DFT results

* rhombohedral CaC6, Zr-for-Ca substitution (Zr_{Ca}), 1 in 8: HSE06 DOS near E_F (about ±0.4 eV) 0.151 states/eV per atom
* WC-type ruthenium monoboride(11-20) surface, 7.1 Å film: PBEsol DOS near E_F (about ±0.2 eV) 0.562 states/eV per atom
* tetragonal Ba4LaO5(100) surface in I4, 12.8 Å film: r²SCAN workfunction 2.41 eV
* orthorhombic ordered InAs0.8Sb0.2 in Imm2: PET-OMAD-S (machine-learned potential) E_f -0.16 eV/atom